Computed values

* Ti2Pt3 in C2/m: SevenNet-l3i5 (machine-learned potential) shear modulus (Hill average) 58.78 GPa, Young's modulus (Hill average) 160.2 GPa, Poisson's ratio (Hill average) 0.362, longitudinal speed of sound in a polycrystal 4.339 km/s, transverse speed of sound in a polycrystal 2.015 km/s, elastic Debye temperature 270.3 K
* AuCd in Pnma: DFT-r2SCAN energy of formation -0.20 eV per atom [experiment: AuCd (phase not stated): formation enthalpy = -9.28 kcal/mol (298.15 K)]